Simulation summary

Ti diffusion along the Mo(110)/β-Si$_3$N$_4$(0001) coincidence interface, 15:2 coincidence cell, rotation angle 19.5°, Si$_3$N$_4$ strained by 3.6% and 1.5% / r2SCAN (remark: this method missed its lab check; an idealized interface) / Ti_Mo–V_Mo pair migration barrier along [$\bar{1}$11]: 3.30 eV / Ti_Mo–V_Mo pair migration barrier along [1$\bar{1}$2]: 3.30 eV / migration activation energy E$_m$ of interstitial(cy) Ti parallel to [$\bar{1}$11]: 3.96 eV / migration activation energy E$_m$ of interstitial(cy) Ti parallel to [1$\bar{1}$2]: 3.70 eV